Computed values

Compound	Symmetry	System	Theory	Remark	Surface energy [J m⁻²]
ThSi2	I41/amd	(001) surface	DFT-PBE	-	0.96
(011) VPS surface	Immm	-	DFT-PBE	-	0.39
(101) RhInSn surface	I4/mmm	same orientation, cut at a different position	DFT (r2SCAN)	-	0.92
(310) BaTaO3 surface	Pm-3m	-	DFT (r2SCAN)	-	1.25
Bi2O2Te	I4/mmm	(001) surface	r2SCAN+rVV10	may be polar	1.17
(110) Sc3PdO surface	Pm-3m	same orientation, cut at a different position	DFT (r2SCAN)	perhaps lowered by a distortion	1.54
(0001) hexagonal close-packed rhenium surface	-	-	DFT-PBE	-	2.64
(101) LiCu2P2 surface	I4/mmm	same orientation, cut at a different position	r2SCAN+rVV10	-	0.92
(010) AcTc4Si2 surface	Cmmm	-	DFT-PBE	-	1.29
(110) K2PtPb surface	Cmcm	-	r2SCAN+rVV10	perhaps lowered by a distortion	0.24
(102) HfCuSiAs surface	P4/nmm	-	DFT (r2SCAN)	-	1.36
(331) NaBaPtSb surface	F-43m	-	DFT (r2SCAN)	perhaps lowered by a distortion	0.09
(11-20) Ac3Mg3Ni2Ag surface	P-62m	ISPIN = 1	DFT (r2SCAN)	-	0.81
(331) Ca2RuH6 surface	Fm-3m	-	r2SCAN+rVV10	-	0.95
TiAs	P63/mmc	(10-12) surface	DFT (r2SCAN)	-	1.37
Lu2HgS4	P2/c	(010) surface	r2SCAN+rVV10	-	0.22
(100) Pa3Ta surface	Pm-3m	-	DFT-PBE	-	1.62
(001) Li2Ca2Ta3O10 surface	I4/mmm	-	DFT (r2SCAN)	-	0.90
(001) CsCaAl5Ge3 surface	P4mm	same orientation, cut at a different position	DFT-PBE	-	0.40
(0001) BaLa2Au3Ge3 surface	P3m1	same orientation, cut at a different position	DFT-PBE	-	0.84
(101) CsPdTe surface	P21/c	-	r2SCAN+rVV10	-	0.36
(01-12) delafossite copper gallium oxide surface	-	-	r2SCAN+rVV10	-	1.06
LaAlSi	P-6m2	(0001) surface	DFT (r2SCAN)	-	1.33
(01-12) alpha-silver gallium oxide surface	R-3m	-	r2SCAN+rVV10	-	1.04